Q: What does DFT-HSE06 give for Ga-site Os in ZB GaAs (charge 0, spin 1/2, about C3v symmetry, nucleus: Os with 4 As at 2.38 to 2.40 Å, part of the defect and with the most spin) (remark: transition-metal guests' couplings missed their lab check; sensitive to the k-mesh; the orbital term is left out, and may be large; the isotropic part lacks core polarization; in a test radical the isotropic part was over 25% off the all-electron value)?
A: The axial ¹⁸⁹Os hyperfine coupling b (A∥ = a + 2b) is 85.7 MHz.

Q: What does r2SCAN on HSE06 geometries give for Os on Zr's site in monoclinic ZrO2 (P21/c) (charge 0, spin 1, about C1 symmetry, nucleus: Os with 6 O at 1.92 to 2.15 Å, part of the defect and with the most spin) (remark: transition-metal guests' couplings missed their lab check; the orbital term is left out, and may be large; the isotropic part lacks core polarization; in a test radical the isotropic part was over 25% off the all-electron value)?
A: The axial ¹⁸⁹Os hyperfine coupling b (A∥ = a + 2b) is 41.1 MHz.